First-principles data

DD-PBE0 on HSE06 geometries run on diamond cubic Si (Fd-3m), interstitial Al atom, charge +2, spin 1/2, about Td symmetry, nucleus: Si with 4 Si at 2.35 to 2.36 Å, 4.85 Å from the atom with the most spin, mean of 4 alike (remark: the isotropic part lacks core polarization) finished: A_iso(²⁹Si) = -52.6 MHz, silicon-29 dipolar hyperfine coupling constant (A∥ − A_iso)/2 = -6.07 MHz